Compound; Symmetry; System; Method; Strain normal to the (001) plane [%]
tetragonal Mg2La2Pd; I4/mmm, no. 139; +1.5% biaxial strain in the (001) plane; r²SCAN; -1.579
tetragonal MgHgZn2Se4; P-4m2, no. 115; -3% biaxial strain in the (001) plane; HSE06; 3.673
tetragonal CsRbCd2P2; P4mm, no. 99; -1.6% biaxial strain in the (001) plane; HSE06; 1.947
chalcopyrite silver gallium sulfide; I-42d, no. 122; -3% biaxial strain in the (001) plane; r²SCAN; 4.412
CaIrSn; P4/nmm; +1.5% biaxial strain in the (001) plane; r²SCAN; -1.022
tetragonal Mg2YSi2; P4/mmm, no. 123; +1.6% biaxial strain in the (001) plane; r²SCAN; -0.449
tetragonal Cs2SrF4; I4/mmm, no. 139; +1% biaxial strain in the (001) plane; r²SCAN; -0.572
Ruddlesden-Popper Ba2SnO4; I4/mmm; -0.8% biaxial strain in the (001) plane; r²SCAN; 0.606
chalcopyrite copper gallium sulfide; -; -1.5% biaxial strain in the (001) plane; HSE06; 1.709
NiCu4; I4/m; -2.4% biaxial strain in the (001) plane; r²SCAN; 3.208
LuCoPO; P4/nmm; -0.75% biaxial strain in the (001) plane; r²SCAN; 0.703
Zr2N2O; I4/mmm; +1.6% biaxial strain in the (001) plane; r²SCAN; -1.496
ScRuCo2C; P4/mmm; +2% biaxial strain in the (001) plane; r²SCAN; -0.787
tetragonal Al2AsSb; I-42d, no. 122; +2.4% biaxial strain in the (001) plane; r²SCAN; -2.353
CuAl2-type Ta2Ni; I4/mcm, no. 140; -3% biaxial strain in the (001) plane; r²SCAN; 2.287
Sc3ZrCu2; P4/mmm; -2.4% biaxial strain in the (001) plane; r²SCAN; 2.306